| formula | system | functional | remark | infrared intensity per cell for polarization perpendicular to the surface [km/mol] |
|---|---|---|---|---|
| hydroxylated α-cristobalite SiO2(101) (single silanols, 4.9 OH/nm²) | band of the antisymmetric C-H stretch of CH3 bonded to Si (6 modes per cell) at the reacting site before the step O-SiMe3* + GaMe3 → O-GaMe2* + SiMe4 (earlier: SiMe3(NMe2) binds at O-H and loses NMe2 as HNMe2), slab model with a cell area of 1.6 nm² | rev-vdW-DF2 | not checked against measurements | 14 |